First-principles data

## PtZr4Si4 (space group No. 12)
DFT (r2SCAN) results
r2SCAN resistivity of a square wire of width 8 nm at 300 K: 45.9 μΩ-cm